BiGaO3 (Cm); r2SCAN shifted to the HSE06 gap; direct absorption edge (α = 1 μm⁻¹): 4.10 eV; calculated offset of the absorption onset above the band gap: 0.76 eV; direct absorption edge (α = 10 μm⁻¹): 4.63 eV; linear absorption coefficient (direct transitions, 589 nm): 0.00 per μm; ideal solar cell efficiency for a 0.5 μm thick absorber with direct absorption only: 0.0 %